First-principles data

We ran DD-PBE0 on HSE06 geometries on Ca on Si's site in 4H-SiC (space group P63mc) (4H polytype, charge 0, spin 1, on the quasi-cubic site of Si, about Cs symmetry) (remark: such values missed their lab check; not corrected for spin contamination; D's sign means little) and found that its spin-spin dipolar zero-field splitting parameter D is -1588 MHz and its magnitude of the spin-spin contribution to the fine-structure parameter E is 487 MHz.
We ran r²SCAN+rVV10 on Al/Au(111) (single adatom, 1.5% biaxial tensile strain) (remark: this method missed its lab check on metal adatoms; one such structure, met by chance) and found that its Ead from the free atom, after surface incorporation or rearrangement is -4.114 eV.
When an In atom (bonded to 5 O; 3.93 Å from the defect) at two interstitial H from a split H2 (charge 0; as one H on metal and a hydroxyl; the metals nearest to either H are In at 1.9 Å, In at 2.4 Å, Ga at 2.4 Å, In at 2.5 Å and In at 2.9 Å) in amorphous indium gallium oxide with an atomic In:Ga ratio of 3:1 is calculated with r2SCAN (remark: not checked against measurements; a learned potential made the glass; with the core hole its sign may differ), the In 1s binding energy shift in the initial-state approximation, relative to the In mean in the pristine film is 0.25 eV and the In 1s BE shift (initial state only, same atom, defective minus pristine) is 0.07 eV.
We ran RPBE on Ge diffusion in the Ir bulk (remark: the same calculation in r2SCAN missed its lab check) and found that its relative stability of substitutional Ge (energy above the lowest-energy Ge state there) is 0.00 eV and its relative energy of the substitutional Ge–vacancy pair on Ir sites, referenced to the most stable Ge state there is 1.24 eV.
We ran r²SCAN ΔSCF on r²SCAN+rVV10 geometries on an O atom (bonded to C and Si, and to 2 W of the surface) of intact adsorbed Si(OEt)4 on uncovered (110) face of tungsten (at a coverage of 0.88/nm²) (remark: not checked against measurements; partly dissociated, with a bond stretched by over 18%; at best metastable, as a reacted form is lower) and found that its core-level O 1s binding-energy shift (relative to O bonded to C and Si in gaseous Si(OEt)4, after adding the adsorbate-free surface's work function) is -0.44 eV, its initial-state part of the O 1s shift (relative to O bonded to C and Si in gaseous Si(OEt)4, after adding the adsorbate-free surface's work function) is 2.88 eV and its final-state (screening) part of the O 1s shift (relative to O bonded to C and Si in gaseous Si(OEt)4, after adding the adsorbate-free surface's work function) is -3.32 eV.
We ran LAK ΔSCF on r²SCAN geometries on an O atom (neighbours Zn at 1.91 Å (which has 4 O), Zn at 1.99 Å (4 O), Zn at 2.02 Å (4 O), Zn at 2.49 Å (5 O)) in amorphous Ga-Zn oxide (Ga:Zn = 1:5) (defect-free, quenched sample 7) (remark: not checked against measurements; a learned potential made the glass) and found that its O 1s core-level binding energy shift relative to the O average in the defect-free film is -0.33 eV.
We ran TASK on a Ga dangling bond (backed by three N) with the Ga replaced by Ge, near the interface of SiO2 on the polar faces of Al0.25Ga0.75N (0.5 Å deep in Al0.25Ga0.75N, measured from interface 1, its cation face (0001) adjoining SiO2) (remark: one site in one model; includes a wider rearrangement of the stack; the same calculation in HSE06 missed its lab check) and found that its energy of the +1/0 transition level relative to the valence-band edge of Al0.25Ga0.75N is 1.62 eV.
We ran r2SCAN on Ce on Al's site in Al7BN8 (space group Cm) (an ordered alloy, on the 4b site with 4 N neighbours at a mean 1.90 Å) (remark: the spin is unsure) and found that its unpaired electron number in the q = +2 state is 1, its unpaired electron number in the q = +1 state is 0.0, its unpaired electron number in the q = 0 state is 1, its unpaired electron number in the q = -1 state is 2, its unpaired electron number in the q = -2 state is 1 and its local magnetic moment on the Ce atom in charge state +2, within its PAW sphere is 0.14 μ_B.
We ran PBE0-D3(BJ)/SMD//B3LYP-D4 on the aqueous cleavage of the Si-F bond of Si(OH)3-F by acid hydrolysis with H3O⁺ (1 further explicit water, etchant at 1 mol/L, associative path) (remark: this method missed its lab check; with so few waters the separated reactants lie too high, so the etchant seems too reactive) and found that its complexation free energy at 25 °C (reactant complex minus separated reactants) is 23.5 kJ/mol, its Gibbs energy of activation Δ‡G for TS1 measured from the isolated reactants (formation of the Si-O bond, 25 °C) is 65.7 kJ/mol, its free energy ΔG of the reaction intermediate referenced to infinitely separated reactants (adduct, 25 °C) is 61.0 kJ/mol, its free energy of the second transition state (Si–F bond breaking and hydrogen transfer) with respect to the isolated reactants at 25 °C is 115.3 kJ/mol and its G_rel of the product complex (25 °C, reference: infinitely separated reactants) is 68.3 kJ/mol.
We ran rev-vdW-DF2 on the band of the C-C stretch of CH3 bonded to C (mixed with the rock of CH3 bonded to C; symmetric N-C stretch of CH bonded to two C and N; the 2nd highest in wavenumber of 4 such; one mode per cell) at the reacting site after the step SiH3(NiPr2) → SiH3* + NiPr2* on uncovered (0001) face of ruthenium (in-plane cell area of 1.0 nm²) (remark: not checked against measurements; the product may have lower forms) and found that its integrated IR absorption intensity per cell, polarised along the surface normal is 2.1 km/mol.
When the aqueous cleavage of the Si-O bond of Si(OH)3-OH by water (helped by H2PO4⁻) (3 further explicit waters, etchant at 1 mol/L, associative path) is calculated with PBE0-D3(BJ)/SMD//B3LYP-D4 (remark: this method missed its lab check), the Gibbs free energy barrier at 25 °C (largest rise from the reactants or any preceding minimum) is 62.7 kJ/mol and the log10 of the per-bond transition state theory rate in s⁻¹ at 25 °C in 1 M etchant is 1.8.
When a single Co adatom on α-cristobalite SiO2(101) with 4.9 NH2 per nm² (non-reacted adsorption configuration) is calculated with PBEsol (remark: the same calculation in r2SCAN+rVV10 missed its lab check; the surface is metastable, as it has a lower form), the atomic binding energy to the surface, referenced to the atom in vacuum (positive if bound) is 2.31 eV.
We ran ωB97M-V/C-PCM//B3LYP-D4 on HF-induced Si–Si bond scission in the silicon model cluster SiH(SiH3)2–SiH3 in the aqueous phase (no extra explicit waters, [etchant] = 1 mol/L, direct path with no adduct formed) (remark: this method missed its lab check) and found that its Gibbs free energy barrier at 25 °C (largest rise from the reactants or any preceding minimum) is 191.3 kJ/mol and its log10 of the per-bond transition state theory rate in s⁻¹ at 25 °C in 1 M etchant is -20.7.
When Cd diffusion by exchange with a vacancy in Rh (space group Fm-3m) (substitutional on the Rh site, paired with V_Rh) is calculated with optB86b-vdW on r²SCAN geometries (remark: the same calculation in r2SCAN missed its lab check on differences between solutes), the intrinsic diffusion activation energy (equilibrium vacancies) is 3.64 eV and the extrinsic diffusion activation energy (fixed vacancy concentration) is 1.60 eV.
We ran PBEsol on the band of the antisymmetric C-H stretch of CH3 bonded to Si (the lower in wavenumber of 2 such; one mode per cell) at the reacting site after the step SiMe3(NMe2) → SiMe3* + NMe2* on clean β-Si3N4(0001) surface (in-plane cell area of 1.5 nm²) (remark: the product may have lower forms) and found that its mean length of the bonds involved in the stretch is 1.105 Å.
When interstitial H in amorphous In-Ga-Sn oxide (In:Ga:Sn = 4:1:1) (155-atom sample no. 4, Fermi level at the conduction band minimum, against ½H2) is calculated with DD-PBE0 (remark: a learned potential made the glass; the activation energy is too high, to judge by measurements on In-Ga-Zn oxides), the formation plus migration energy for long-range diffusion, from the lowest-energy site, charge state +1 is 0.29 eV.
We ran HSE06 on r²SCAN+rVV10 geometries on monoclinic (P21/c) Hf0.5Zr0.5O2 with uncompensated vacancies on 1.56% of the O sites (clamped to the polar phase's (001) plane at +2% biaxial strain, in its own lowest orientation, one quasi-random Hf16Zr16O63 cell) (remark: not checked against measurements) and found that its computed bandgap (counting any defect levels) is 2.42 eV.
When (001)-oriented m-Hf0.5Zr0.5O2 (P21/c) between two rhodium (110) electrodes shorted to each other (8 cation planes thick, ordered alloy, clamped to the polar phase's lattice, twofold axis a along the polar phase's long axis, fcc Rh strained to fit the film, abrupt single-domain model) is calculated with RPBE on r²SCAN+rVV10 geometries (remark: not checked against measurements), the magnitude of E⊥ in the film is 0.2 MV/cm.
When substitutional In on the Ru site in amorphous Ru80P20 (averaged over sites) is calculated with r2SCAN (remark: not checked against measurements; a learned potential made the glass; some hops end in hardly any well; only 2 sites gave a value; sites were chosen for an easy hop of the host's atom), the migration barrier into a neighboring Ru vacancy is 0.57 eV.
We ran B2GP-PLYP-D3(BJ)//ωB97X-D3(BJ) on the gas-phase dissociative electron attachment e⁻ + IrCp(NCMe) → Ir(NCMe)⁻ (rearranged) + Cp (NCMe: acetonitrile) (remark: not checked against measurements; a ground state's spin is unsure) and found that its thermochemical threshold Eth(0 K) is 3.82 eV.
When a Mn substitutional on Al (MnAl) in YAl3N4 (space group Cm) (ordered compound, not a random alloy, Wyckoff site 2a, 4 × N at d_avg = 1.95 Å) is calculated with DD-RSH-CAM (remark: this method missed its lab check), the most positive stable charge is 3 e and the lowest stable defect charge state is -1 e.
When the silyl-transfer reaction BBr3 + SiH2Cl2 → BBr2SiHCl2 + HBr in the gas phase is calculated with PW6B95-D3(BJ)//ωB97X-D3(BJ) (remark: not checked against measurements), the enthalpy of reaction at 298 K is 74.0 kJ/mol.
We ran LAK on r²SCAN+rVV10 geometries on 2H-WSe2 (P63/mmc) with Zr on 4.17% of the W sites (6.7×10²⁰ cm⁻³) (bulk layered crystal, periodic array of neutral dopants, at the undoped r2SCAN+rVV10 lattice, no spin-orbit coupling) (remark: not checked against measurements) and found that its ΔEC on doping, lowest sublevel of the split edge is -0.014 eV, its unfolded spectral weight of the lowest component of the split conduction band minimum is 36 %, its ΔE of the second-lowest split CBM level (doped minus undoped) is 0.050 eV, its spectral weight of the second-lowest level formed by splitting of the conduction band edge Ec is 31 %, its ΔE on doping (3rd-lowest sublevel of the split CB edge) is 0.118 eV and its spectral weight of the third-lowest level into which the conduction band edge splits is 28 %.
When H2* → 2 H* on Si-terminated TaSi2(10-12) with 5.2 Cl atoms per nm² preadsorbed (in-plane cell area 1.53 nm²) is calculated with optB88-vdW//rev-vdW-DF2 (remark: the same calculation in rev-vdW-DF2 missed its lab check on clean surfaces' barriers; the clean surface's value is doubtful; it binds differently on the clean surface), the difference in gas-referenced transition-state energy between the covered and clean surfaces (covered − clean) is -0.29 eV.